With r2SCAN+rVV10, we obtain for neutral V_O in Te2SO7 in Pmn2_1 (O-rich growth, Wyckoff site 4b at x = 0.14, y = 0.48, z = 0.64) a unrelaxed formation energy of 3.03 eV and a change of net moment of 0.0 μB. Calculations on Cl_Se in In4Se3 in Pnnm (at (x, y, z) = (0.34, 0.42, 0), Wyckoff 4g) with hybrid DFT (HSE06) yield a transition level above valence band (+1/0) of 0.60 eV and a transition level below conduction band (+1/0) of 0.00 eV. With hybrid DFT (HSE06), we obtain for Ho_Cs in Cs3AsS4 in Pnma (8d: 0.04, 0.54, 0.3) (remark: 4f levels left out) a transition level above valence band (+2/0) of 1.97 eV and a transition level below conduction band (+2/0) of 1.50 eV. With hybrid DFT (HSE06), we obtain for diffusion of interstitial F in corundum Al2O3 in R-3c (q=-1) a migration barrier (in all three dimensions) of 2.36 eV. With hybrid DFT (HSE06), we obtain for Te_Si-Pt_Si in diamond cubic Si (remark: shallow levels aren't counted) a highest stable charge of 2 e and a lowest stable charge of 0 e. With DFT (r2SCAN), we obtain for neutral V_Sr in Sr2Cu2O5 in Pbam (Sr-rich chemical potentials) a unrelaxed formation energy of 10.36 eV and a change of net moment of 0.0 μB. With r2SCAN on a learned potential's paths, we obtain for diffusion of interstitial Mg in tetragonal MgF2 (ion charge: 2, path: the easiest) a migration barrier of 0.45 eV. Calculations on the YbRu3B2(0001) surface in P6/mmm (terminated by half a plane of YbB2, with 3 Ru beneath) with DFT (r2SCAN) yield a tensile surface stress averaged over directions of -0.6 N/m.